Calculated properties

## In3P2As (space group P-4m2, tetragonal), P-4m2 order with 22% unlike pairs
r2SCAN results
relative energy vs. the P-4m2 ordering with 44% heteroatomic pairs: -0.486 meV per atom